First-principles data

FeMn₃Co₂Pt₄ [Amm2, #38] | BEEF-vdW (remark: not the ground state) | D(E) averaged from about 0.4 eV below to about 0.4 eV above E_F 1.015 states/eV per atom | spin polarization near E_F -9.53 % | largest single-site spin moment (m_max) 3.716 Bohr magnetons
MgLaY [I4mm, #107] | r2SCAN+SOC | D(E) averaged from about 0.4 eV below to about 0.4 eV above E_F 1.162 states/eV per atom
Rh8Pd [I4/mmm], neutral B interstitial, 27-atom cell | r2SCAN | D(E) averaged from about 0.4 eV below to about 0.4 eV above E_F 1.394 states/eV per atom
ZrInSb2 [Amm2], neutral In-on-Zr antisite, 24-atom cell | r2SCAN+D3(BJ)-ATM+SOC | D(E) averaged from about 0.4 eV below to about 0.4 eV above E_F 0.419 states/eV per atom
MgHfZrPd [P4mm] | HISS | D(E) averaged from about 0.4 eV below to about 0.4 eV above E_F 0.431 states/eV per atom
Hf₅Ti₂C₃N₄ [R3m, #160] | r2SCAN+SOC (remark: doubtful: the average over energy may be far from the value at the Fermi level itself, and can even change the other way) | D(E) averaged from about 0.4 eV below to about 0.4 eV above E_F 0.267 states/eV per atom
SrHfCu₄Al₂ [P6̄m2, #187], neutral missing Sr atom, 32-site supercell | r2SCAN | D(E) averaged from about 0.4 eV below to about 0.4 eV above E_F 0.441 states/eV per atom
Zr₃AlN [Cmcm, #63], Ti replacing Zr (14-fold site), 1 out of 18 | HSE06 | D(E) averaged from about 0.4 eV below to about 0.4 eV above E_F 0.432 states/eV per atom
Sr₆RhPt [P3̄1c, #163], neutral missing Pt atom, 32-site supercell | TM | D(E) averaged from about 0.4 eV below to about 0.4 eV above E_F 0.695 states/eV per atom
Ti₃In [Pm3̄m, #221], Au replacing In, 1 out of 8 | TM | D(E) averaged from about 0.4 eV below to about 0.4 eV above E_F 1.298 states/eV per atom
Y₈Sb₃Te₄S [R3̄m, #166], Si replacing Sb, 1 out of 6 | HSE06 | D(E) averaged from about 0.4 eV below to about 0.4 eV above E_F 0.353 states/eV per atom
LaCdInGaAl4 [P4mm] | BEEF-vdW | D(E) averaged from about 0.4 eV below to about 0.4 eV above E_F 0.407 states/eV per atom
WMo₂C₃ [P6̄2m, #189], Ge replacing C, 1 out of 18 | r2SCAN | D(E) averaged from about 0.4 eV below to about 0.4 eV above E_F 0.220 states/eV per atom
Sc2ZrGa2 [P4/mbm] | HSE06 | D(E) averaged from about 0.4 eV below to about 0.4 eV above E_F 0.873 states/eV per atom
MgRh₂Si [Fm3̄m, #225] | PBEsol (remark: doubtful) | D(E) averaged from about 0.4 eV below to about 0.4 eV above E_F 0.358 states/eV per atom
TiAuZnGa [Pmmm] | PBEsol | D(E) averaged from about 0.4 eV below to about 0.4 eV above E_F 0.586 states/eV per atom
B2 ruthenium aluminide [Pm3̄m, #221] | PBEsol (remark: doubtful) | D(E) averaged from about 0.4 eV below to about 0.4 eV above E_F 0.716 states/eV per atom
YCu₃Ga₂ [P6₃/mmc, #194], Ge replacing Ga, 1 out of 12 | HSE06 | D(E) averaged from about 0.4 eV below to about 0.4 eV above E_F 0.353 states/eV per atom
Sc2NbPt9 [P4/mmm], Ir substituting for Pt (site 2 of 4), 1 in 18 | LDA | D(E) averaged from about 0.4 eV below to about 0.4 eV above E_F 0.457 states/eV per atom
Ta₇Nb₉ [Pm3̄m, #221], neutral missing Ta atom (site 1 of 3), 32-site supercell | r2SCAN+SOC | D(E) averaged from about 0.4 eV below to about 0.4 eV above E_F 1.163 states/eV per atom
YCu₃Al₂ [Cmcm, #63], Zr replacing Y, 1 out of 4 | HSE06 | D(E) averaged from about 0.4 eV below to about 0.4 eV above E_F 0.352 states/eV per atom
MgSc₄C₂S [P6̄m2, #187], neutral missing S atom, 32-site supercell | PBEsol | D(E) averaged from about 0.4 eV below to about 0.4 eV above E_F 0.619 states/eV per atom
Pd2InGa2 [Cm] | PBEsol | D(E) averaged from about 0.4 eV below to about 0.4 eV above E_F 0.272 states/eV per atom | mixing enthalpy with respect to P3̄m1 Pd₂In₃ and P3̄m1 Pd₂Ga₃ 13.61 meV atom⁻¹
Zr₅SnGe₂ [Fmmm, #69], Al replacing Sn, 1 out of 4 | r2SCAN+SOC | D(E) averaged from about 0.4 eV below to about 0.4 eV above E_F 0.925 states/eV per atom
BaMg2AgGa [I4mm], Rb substituting for Ba, 1 in 5 | r2SCAN | D(E) averaged from about 0.4 eV below to about 0.4 eV above E_F 0.548 states/eV per atom
Sc₂HfRu₃ [P4/mmm, #123] | HSE12 | D(E) averaged from about 0.4 eV below to about 0.4 eV above E_F 0.410 states/eV per atom
SrPd6Si4 [P-6m2], neutral Si-on-Pd antisite (11-fold site), 33-atom cell | BEEF-vdW | D(E) averaged from about 0.4 eV below to about 0.4 eV above E_F 0.396 states/eV per atom
Ti2AgCu3 [P3m1], Pd substituting for Ag, 1 in 9 | r2SCAN (remark: doubtful: the cell may not be fully relaxed) | D(E) averaged from about 0.4 eV below to about 0.4 eV above E_F 0.745 states/eV per atom
TiCo₆Sn₆ [P6/mmm, #191] | r2SCAN | D(E) averaged from about 0.4 eV below to about 0.4 eV above E_F 0.685 states/eV per atom | spin polarization near E_F -54.02 % | largest single-site spin moment (m_max) 1.320 Bohr magnetons
As₉Se₂S₄ [P1̄, #2] | LDA | D(E) averaged from about 0.4 eV below to about 0.4 eV above E_F 0.409 states/eV per atom
SrMgAl₃ [I4̄m2, #119] | optB88-vdW | D(E) averaged from about 0.4 eV below to about 0.4 eV above E_F 0.282 states/eV per atom
RuPt₈ [I4/mmm, #139] | HSE06 | D(E) averaged from about 0.4 eV below to about 0.4 eV above E_F 1.072 states/eV per atom